DFT results

LAK + Landauer transport gives Cl substituting for Si at the Σ3 (112)[1-10] symmetric tilt grain boundary in fluorite CoSi2 (2.89 solutes per nm² of boundary) (remark: the same calculation in r2SCAN missed its lab check on pure metals' clean boundaries; the solute changed the boundary's structure; may not be converged) an additional specific resistance due to the solute of 0.030 fΩ m², a resistance-area product of 1.84 fΩ m², an average reflection probability R of 59.7 % and a Landauer G/A of 0.3253 ×10¹⁵ S/m².
LAK + Landauer transport predicts that S at the Σ19 (331)[1-10] symmetric tilt grain boundary in fcc Cu (interstitially segregated, 3.59 solute atoms per square nanometre) (remark: the same calculation in r2SCAN missed its lab check on pure metals' clean boundaries; the solute changed the boundary's structure; may not be converged) has an additional specific resistance due to the solute of 0.193 fΩ m², a resistance-area product of 0.457 fΩ m², an average reflection probability R of 34.6 % and a Landauer G/A of 0.7561 ×10¹⁵ S/m².
LAK + Landauer transport predicts that interstitial C at the asymmetric 31° grain boundary (-5 -3 4)/(-3 2 1) in θ-CuAl2 (site ranked 31 of 95 from the most stable by a learned potential, 0.91 solute atoms per nm²) (remark: the same calculation in r2SCAN missed its lab check on pure metals' clean boundaries) has an additional specific resistance due to the solute of 0.142 fΩ m², a resistance-area product of 1.18 fΩ m², a mean electron reflectance with the (-5 -3 4) grain as the incident side of 52.9 %, a mean electron reflectance with the (-3 2 1) grain as the incident side of 51.5 % and a Landauer G/A of 0.4440 ×10¹⁵ S/m².
LAK + Landauer transport predicts that C_i at the asymmetric 70° GB (10 -6 -4 1)/(8 -6 -2 -9), hcp Ru (site 1 of 94, sorted from most to least stable with an ML potential, 0.99 solute atoms nm⁻²) (remark: the same calculation in r2SCAN missed its lab check on pure metals' clean boundaries) has an additional specific resistance due to the solute of -0.019 fΩ m², a resistance-area product of 0.746 fΩ m², a mean electron reflectance with the (10 -6 -4 1) grain as the incident side of 51.2 %, a mean electron reflectance with the (8 -6 -2 -9) grain as the incident side of 57.0 % and a Landauer G/A of 0.7254 ×10¹⁵ S/m².